Simulation summary

We ran hybrid DFT (HSE06) on interstitial H near the Al<sub>2</sub>O<sub>3</sub>/Ge(001) interface (3.9 Å into Ge from interface 1, upper Ge(001)/Al<sub>2</sub>O<sub>3</sub> interface, 2 Ge bonds at q = +1, 1 Ge bonds at q = -1) (remark: one site in one model; this method missed its lab check) and found that its effective correlation energy U for defect charge q = 0 is -0.12 eV.
We ran DFT (r2SCAN) on the O interstitial near the amorphous Al<sub>2</sub>O<sub>3</sub>/bixbyite In<sub>2</sub>O<sub>3</sub>(001) interface (0.0 Å into the amorphous Al2O3 from interface 2, bonded to 1 Al + 1 In + 1 O at charge +2, bonded to 4 In at charge -2) (remark: one site in one model; the defect moves or rebonds away from this site; its depth differs with its charge; the same calculation in HSE06 missed its lab check) and found that its effective correlation energy U for defect charge q = 0 is 1.38 eV and its effective correlation energy U for defect charge q = -1 is -0.43 eV.